crystal & symmetry & functional & volume [Å³/atom] \\
\hline
Co2CrTaO6 & R3 & r²SCAN+U & 10.6 \\